When La2Sc2Pb2C (space group I4/mmm, no. 139) is calculated with DFT-LDA, the net moment is 0.00 μB/atom.

When LiBi2Sb (space group P4/mmm) is calculated with r2SCAN+rVV10, the net moment is 0.00 μB/atom.